DFT results

compound  space group  system  functional  remark  lowest stable charge [e]
3C-carborundum  F-43m, no. 216  Fe_Si defect  DD-RSH-CAM  this method missed its lab check  -1
wurtzite AlN  P63mc  H on N's site  r2SCAN with HSE06 band edges  a charge may not be stable  -2
α-quartz SiO2  P3221  S on O's site  r2SCAN with HSE06 band edges  a charge may not be stable; the carriers may be the host's own  -2
m-zirconium(IV) oxide  -  Si_O defect, at the 4e position, surrounded by 3 zirconium and 1 oxygen atoms averaging 2.21 Å away  HSE06  a charge may not be stable  -4
HfZrO4  P-1  interstitial F, an ordered alloy  DD-RSH-CAM  a lower state may be missing; this method missed its lab check  -1
α-aluminum(III) oxide  -  Ti_i defect  DD-RSH-CAM  a lower state may be missing; a further charge may be stable; this method missed its lab check  0.00
zinc-blende gallium monophosphide  -  Cl_P defect  r2SCAN with HSE06 band edges  a charge may not be stable  -2
GeAsSe  Pnna, no. 52  N_i defect  HSE06  a lower state may be missing; a further charge may be stable; this method missed its lab check  -1
alpha-trisilicon tetranitride  P31c, no. 159  Pd_i defect  DD-RSH-CAM  a lower state may be missing; a further charge may be stable; the carriers may be the host's own; a charge may not be stable; this method missed its lab check  -4
cubic calcium difluoride  -  Ti_i defect  r2SCAN with HSE06 band edges  a lower state may be missing; a further charge may be stable  0.00
monoclinic As2Se3  P21/c  Hf on As's site, on the 4e site with 3 Se neighbours at a mean 2.42 Å  r2SCAN+rVV10 with HSE06 band edges  a charge may not be stable; a further charge may be stable; this method missed its lab check  -3
2H-molybdenum(IV) selenide  P6_3/mmc, no. 194  Si_i defect  DD-RSH-CAM  a lower state may be missing; a charge may not be stable; this method missed its lab check  -2
B-ditantalum pentoxide  -  Zn_Ta defect  DD-RSH-CAM  a further charge may be stable  -3
rutile SnO2  P42/mnm  interstitial Cu  r2SCAN with HSE06 band edges  a lower state may be missing  0.00
GaAl7N8  Cm, no. 8  W_Al defect, ordered compound, not a random alloy, Wyckoff site 4b, 4 × N at d_avg = 1.89 Å  HSE06  a charge may not be stable  -2
ScAl7N8  Cm, no. 8  Ni_i defect, ordered alloy  HSE06  a lower state may be missing; a charge may not be stable; this method missed its lab check  -2
diamond-cubic Ge  Fd-3m  I on Ge's site  DD-RSH-CAM  this method missed its lab check  0.00
cubic gallium(III) antimonide  -  Ta_i defect  DD-RSH-CAM  a lower state may be missing; a charge may not be stable; this method missed its lab check  -1
GeSi3  P-4m2, no. 115  Zn_i defect, ordered alloy  DD-RSH-CAM  a further charge may be stable; a lower state may be missing; this method missed its lab check  0.00
2H-WS2  P63/mmc  Na on W's site  r2SCAN+rVV10 with HSE06 band edges  a charge may not be stable  -3
cristobalite-like germanium(IV) selenide  I-42d, no. 122  Fe_Ge defect  DD-RSH-CAM  this method missed its lab check  -2
Si2ON2  Cmc21  interstitial Cu  DD-RSH-CAM  a lower state may be missing; the carriers may be the host's own; a further charge may be stable; this method missed its lab check  -1
bixbyite yttrium sesquioxide  -  H_O defect  DD-RSH-CAM  the carriers may be the host's own; a charge may not be stable; a further charge may be stable; this method missed its lab check  -1
normal spinel magnesium aluminium oxide  -  Cr_Mg defect  DD-RSH-CAM  this method missed its lab check  -1
zinc-blende GeSi  F-43m  Li on Si's site  DD-RSH-CAM  a further charge may be stable  -2
In3AlAs4  P-43m, no. 215  Cr_i defect, ordered alloy  DD-RSH-CAM  a lower state may be missing; a further charge may be stable; this method missed its lab check  0.00
zinc-blende aluminium arsenide  -  W_i defect  DD-RSH-CAM  a lower state may be missing; this method missed its lab check  0.00
beta-gallium sesquioxide  -  Mg_Ga defect, at the 4i position with 6 O nearest neighbours at 2.00 Å on average  DD-RSH-CAM  a lower state may be missing; a further charge may be stable; this method missed its lab check  -1
zinc-blende ZnTe  -  Sn_Zn defect  r2SCAN+rVV10 with HSE06 band edges  a charge may not be stable; a further charge may be stable  -2
o-hafnium(IV) oxide  Pca2_1, no. 29  Cr_Hf defect  HSE06  this method missed its lab check  -2
Dy2O3  Ia-3  Ti on Dy's site, on the 8a site with 6 O neighbours at a mean 2.28 Å  HSE06  a charge may not be stable; this method missed its lab check  -1
hexagonal lanthanum sesquioxide  -  Ni_La defect  r2SCAN with HSE06 band edges  a further charge may be stable; this method missed its lab check  -3